First-principles data

[r2SCAN meta-GGA] NpPS4 in I4_1/acd, #142: one-dimensional rms displacement of Np atoms at 298 K = 0.100 angstrom, one-dimensional rms displacement of P atoms at 298 K = 0.098 angstrom, one-dimensional rms displacement of S atoms at 298 K = 0.115 angstrom
[r2SCAN meta-GGA] B2Co2Dy in I4/mmm, #139: one-dimensional rms displacement of Dy atoms at 298 K = 0.066 angstrom, one-dimensional rms displacement of Co atoms at 298 K = 0.055 angstrom, one-dimensional rms displacement of B atoms at 298 K = 0.072 angstrom
[r2SCAN meta-GGA] BaClO2Sb in Cmcm, #63: one-dimensional rms displacement of Ba atoms at 298 K = 0.099 angstrom, one-dimensional rms displacement of Sb atoms at 298 K = 0.089 angstrom, one-dimensional rms displacement of O atoms at 298 K = 0.106 angstrom, one-dimensional rms displacement of Cl atoms at 298 K = 0.129 angstrom
[r2SCAN meta-GGA] Hf2KO12P3 in R-3c, #167: one-dimensional rms displacement of K atoms at 298 K = 0.197 angstrom, one-dimensional rms displacement of Hf atoms at 298 K = 0.064 angstrom, one-dimensional rms displacement of P atoms at 298 K = 0.072 angstrom, one-dimensional rms displacement of O atoms at 298 K = 0.117 angstrom
[r²SCAN+U] angelellite (As2Fe4O11): one-dimensional rms displacement of Fe atoms at 298 K = 0.071 angstrom, one-dimensional rms displacement of As atoms at 298 K = 0.062 angstrom, one-dimensional rms displacement of O atoms at 298 K = 0.082 angstrom
[r2SCAN meta-GGA] iron digermanide in I4/mcm, #140: one-dimensional rms displacement of Fe atoms at 298 K = 0.065 angstrom, one-dimensional rms displacement of Ge atoms at 298 K = 0.078 angstrom
[r2SCAN meta-GGA] ferroselite (iron diselenide): one-dimensional rms displacement of Fe atoms at 298 K = 0.056 angstrom, one-dimensional rms displacement of Se atoms at 298 K = 0.059 angstrom
[r2SCAN meta-GGA] C2RhU2 in I4/mmm, #139: one-dimensional rms displacement of U atoms at 298 K = 0.065 angstrom, one-dimensional rms displacement of Rh atoms at 298 K = 0.089 angstrom, one-dimensional rms displacement of C atoms at 298 K = 0.085 angstrom